First-principles data

When SiGe (space group Iba2) is calculated with r2SCAN (remark: metallic, and in good metals electrons carry most of the heat; the lattice part leaves out scattering by electrons, so may be too high), the softest optical mode frequency at q = 0 (negative if unstable) is 111.4 cm-1, the mean κ_lat (T = 300 K) is 19.62 W/(m·K) and the κl,avg (300 K, no isotope scattering) is 21.00 W/(m·K). When Ag2ZnSnS4 (space group I-4) is calculated with LC-ωPBE, the softest optical mode frequency at q = 0 (negative if unstable) is 40.11 cm-1. When magnesium pyrovanadate (space group C2/m) is calculated with PBEsol, the softest optical mode frequency at q = 0 (negative if unstable) is 74.96 cm-1, the average high-frequency dielectric constant is 4.415 and the orientationally averaged refractive index in the long-wavelength limit is 2.101. We ran PBEsol on Zn8S7Se (space group P3m1) and found that its softest optical mode frequency at q = 0 (negative if unstable) is 31.08 cm-1, its mean κ_lat (T = 300 K) is 19.01 W/(m·K), its 300 K lattice thermal conductivity (LTC) transverse to the c axis is 20.84 W/(m·K), its κL along the c axis at 300 K is 15.35 W/(m·K) and its κl,avg (300 K, no isotope scattering) is 20.32 W/(m·K). When Ge2MgS2Te (space group P3m1) is calculated with PET-OMAD-S (machine-learned potential), the softest optical mode frequency at q = 0 (negative if unstable) is 49.94 cm-1. When HfO2 (space group P42/nmc) (+1.5% biaxial strain in the (110) plane) is calculated with PBEsol, the softest optical mode frequency at q = 0 (negative if unstable) is 61.54 cm-1. We ran r2SCAN+rVV10 on W2TiMoSe8 (space group Pmm2) (+1.5% shear strain between [010] and [100]) and found that its softest optical mode frequency at q = 0 (negative if unstable) is 21.51 cm-1. When Be2SnGeP4 (space group I-4) (-0.5% biaxial strain in the (001) plane) is calculated with PBEsol, the softest optical mode frequency at q = 0 (negative if unstable) is 111.1 cm-1. When ordered Sr2Cd0.5Hg0.5As2 (space group Cm) (+1% biaxial strain in the (001) plane, other dimensions held) is calculated with HSE06, the softest optical mode frequency at q = 0 (negative if unstable) is 45.92 cm-1. We ran PBEsol on wurtzite ZnSe (space group P63mc) (+0.5% uniaxial strain along [11-20]) and found that its softest optical mode frequency at q = 0 (negative if unstable) is 55.17 cm-1. We ran SevenNet-l3i5+D3(BJ) (machine-learned potential) on ordered NaAl0.5Ga0.5S2 (space group I-42m) and found that its softest optical mode frequency at q = 0 (negative if unstable) is 77.66 cm-1. We ran SevenNet-l3i5 (machine-learned potential) on ZrRuAg2 (space group I4/mmm) and found that its softest optical mode frequency at q = 0 (negative if unstable) is 53.45 cm-1. We ran r2SCAN on SC16 gallium arsenide (+1.5% biaxial strain in the (111) plane) (remark: doubtful: differences from other cells or methods may come from unequal k-meshes, smearings or other settings) and found that its softest optical mode frequency at q = 0 (negative if unstable) is 70.61 cm-1. We ran rVV10 on Mo2SSe2Te (space group R3m) and found that its softest optical mode frequency at q = 0 (negative if unstable) is 26.11 cm-1. When hexagonal-diamond germanium is calculated with GFN1-xTB (tight binding), the softest optical mode frequency at q = 0 (negative if unstable) is 48.42 cm-1. When Ta2O5 (space group Cmmm) (at 3 GPa) is calculated with SevenNet-0 (machine-learned potential), the softest optical mode frequency at q = 0 (negative if unstable) is 12.46 cm-1.